First-principles data

α-cristobalite SiO2(101) surface with 4.9 single silanols/nm², etch step (*O)3Si(CH3) + HCl(g) → (*O)3SiCl + CH4(g) (HCl replacing CH3), in-plane cell area of 1.63 nm² by HSE06-D3(BJ)//r2SCAN+rVV10 → lowest unoccupied level of the slab (after the step, with any gaseous product gone, relative to vacuum) -1.44 eV